r2SCAN gives an O atom (bonded to 1 In, 1 Ga and 2 Zn; 2.22 Å from the defect) at an O vacancy (charge +2; the missing O was bonded to 1 In and 2 Ga; nearest metals Ga at 1.9 Å, Ga at 2.1 Å, In at 2.1 Å, In at 3.3 Å and Ga at 3.5 Å) in amorphous multicomponent oxide with In, Ga and Zn cations in a mole ratio of 3:2:1 (remark: such values missed their lab check; a learned potential made the glass; includes a lasting rearrangement of the glass) a C_Q(¹⁷O) of 3.55 MHz and an EFG asymmetry parameter η of 0.64.
PBEsol ΔSCF on HSE06+D3(BJ) geometries predicts that a Hf atom (bonded to 6 O at 2.06 to 2.29 Å and 1 Cl at 2.47 Å; bonded to the added Cl; 2.7 Å into the amorphous HfO2 from the interface) at an O dangling bond (backed by two Hf) with Cl in place of the O (charge 0; 0.9 Å into the amorphous HfO2 from the interface) in a stack of amorphous HfO2 film on a monolayer of WSe2 (remark: atoms' shifts narrowly missed their lab check; one small model of the interface; the frozen core made Hf's shifts 21% too large in test molecules) has a ΔBE (Hf 4f, same atom, with defect minus without) of -0.11 eV, an initial-state contribution to the Hf 4f core-level shift relative to the same atom without the defect of -0.01 eV and a contribution of final-state screening to the hafnium 4f XPS shift compared with the same atom without the defect of -0.10 eV.
LAK on r2SCAN geometries gives the nearest metal to an H on metal at an O vacancy holding two H (charge +2) in amorphous indium gallium oxide with an atomic In:Ga ratio of 3:1 (remark: such values missed their lab check; a learned potential made the glass; some sites include a lasting rearrangement of the glass) a mean absolute ⁷¹Ga quadrupolar coupling constant C_Q over 5 sites where that atom is Ga of 16.5 MHz, a magnitude of the weakest ⁷¹Ga NMR quadrupolar coupling C_Q among 5 such Ga sites of 11.4 MHz, a maximum absolute ⁷¹Ga quadrupolar coupling constant C_Q among 5 sites where that atom is Ga of 19.7 MHz and a SD (1σ) of absolute ⁷¹Ga C_Q values (5 Ga sites) of 3.2 MHz.
HSE06 gives a Cr-on-Al substitution (Cr_{Al}) in w-aluminum nitride (charge -1, spin 2, about C3v symmetry, nucleus: Al with 4 N at 1.86 to 1.91 Å, 3.08 Å from the atom with the most spin, mean of 3 alike) (remark: the isotropic part lacks core polarization) an a_iso(²⁷Al) of 4.35 MHz and a ²⁷Al anisotropic hyperfine constant b (A∥ = a + 2b) of 0.58 MHz.